Computed values

Within AM05, TiNbMoRu (No. 216) is found to have a volume of 15.2 Å³/atom.

HfZrZn2 (No. 99) was studied in PBEsol, where its volume equals 17.8 Å³/atom.

Within PBEsol, RbIBr2 (rubidium dibromoiodide) (No. 166) is found to have a volume of 53.1 Å³/atom.

Within LDA, Zn2NF (zinc nitride fluoride) (No. 141) is found to have a volume of 10.7 Å³/atom.

Within PBEsol, Ti3PtN (No. 221) is found to have a volume of 13.3 Å³/atom.

Within PBEsol, ε-iron monosilicide is found to have a volume of 10.7 Å³/atom.

SrRu2Ge2 (No. 139) was studied in BLYP, where its volume equals 21.0 Å³/atom.

Within PBEsol, AgPd2Sn (No. 99) is found to have a volume of 16.9 Å³/atom.

LaAlSi (No. 187) was studied in AM05+SOC, where its volume equals 22.2 Å³/atom.

Within LDA, MoGeO2 (C2/m) (-2% biaxial strain in the (010) plane) is found to have a volume of 11.1 Å³/atom.

Within N12, TaMo3N4 (No. 164) is found to have a volume of 9.9 Å³/atom.

Within r2SCAN-L, SnHg2Cd2S5 (Imm2) is found to have a volume of 27.6 Å³/atom.